Computed values

formula & symmetry & system & theory & remark & result & observed \\
\hline
chalcopyrite CuGaSe$_2$ & - & +1% (100) biaxial strain & DFT-PBEsol & without LO-TO splitting & highest-frequency Γ mode without LO–TO splitting 241 cm^-1 & unstrained CuGaSe2 (chalcopyrite, I-42d): highest zone-centre phonon = 273 cm⁻¹ (single crystal, E mode, Raman) \\
tetragonal Ga1 Na1 O4 Zn2 & No. 121 & - & HSE12 & - & calculated direct band gap 3.847 eV & - \\
tetragonal C7 Si6 Sn1 & No. 119 & - & DFT-PBEsol & - & cell volume per atom 11 Å³ per atom & - \\
orthorhombic As1 Ga3 In1 Sb3 & No. 25 & uniaxial strain ε = +1.5% along [100] & TPSS & - & calculated bandgap 0.0 eV & - \\
tetragonal Cr5 Ga2 Ti1 & No. 115 & - & SOGGA11 & - & formation energy per atom -0.1 eV/atom & - \\
tetragonal Pb7 S8 Sn1 & No. 123 & - & r²SCAN0 & doubtful: the k-mesh, or the interpolation on it, may be too coarse & calculated bandgap 1.2 eV & - \\
Co4N & Pm-3m & -1.5% biaxial strain in the (111) plane & DFT-PBEsol & - & magnetization M 1.2 μ_B/atom & - \\
tetragonal Al1 Cs1 O2 & No. 141 & - & DFT-HSE06 & - & calculated density 4.743 g/cm^3; avg. NN distance r$_{NN}$ 2.163 Å; a 8.130 Å; average of the 4 shortest interatomic distances from the Cs site 3.371 Å & - \\
tetragonal Si3 Sn1 & No. 115 & under 2 GPa pressure & DFT-r2SCAN & without LO-TO splitting & highest-frequency Γ mode without LO–TO splitting 474 cm^-1 & - \\
tetragonal Au4 Ti1 & No. 87 & - & DFT-HSE06 & - & near-Fermi-level density of states (DOS, window half-width ≈ 0.2 eV) 0.336 states/eV per atom & - \\
orthorhombic At1 Cl2 Li3 & No. 44 & - & DFT-r2SCAN & - & formation energy per atom -1.8 eV/atom & - \\
GeSiC2 & R3m & +3.6% shear strain between [1-100] and [0001] & PBEsol on HSE06 bands with spin–orbit coupling & doubtful & mean mobility of electrons over crystal directions at room temperature 856.9 cm²/Vs; direction-averaged hole drift mobility at room temperature 336.5 cm²/Vs & - \\